First-principles data

1. tetragonal TaNbRu4Rh2 (space group P4/mmm): PET-OMat-S (machine-learned potential) shear modulus (Hill average) 116.9 GPa, Young's modulus (Hill average) 303.5 GPa, elastic constant C11 436.3 GPa, elastic constant C12 118.8 GPa, elastic constant C13 204.2 GPa, elastic constant C33 330.3 GPa
2. NbCu (space group Cmcm): MACE-MPA-0 (machine-learned potential) shear modulus (Hill average) 36.88 GPa, Young's modulus (Hill average) 102.6 GPa, Poisson's ratio (Hill average) 0.391, longitudinal speed of sound in a polycrystal 4.921 km/s, transverse speed of sound in a polycrystal 2.080 km/s, elastic Debye temperature 282.4 K
3. monoclinic K2C4N4IBr (space group C2/m): PBEsol shear modulus (Hill average) 3.17 GPa, Young's modulus (Hill average) 8.61 GPa, highest zone-centre vibration of the computed cell 2137 cm⁻¹, Poisson's ratio (Hill average) 0.360, longitudinal speed of sound in a polycrystal 2.578 km/s, transverse speed of sound in a polycrystal 1.206 km/s
4. Mg4PtCu (space group I422): PBEsol shear modulus (Hill average) 29.68 GPa, Young's modulus (Hill average) 78.26 GPa, elastic constant C11 95.66 GPa, elastic constant C12 75.21 GPa, elastic constant C13 41.52 GPa, elastic constant C33 139.4 GPa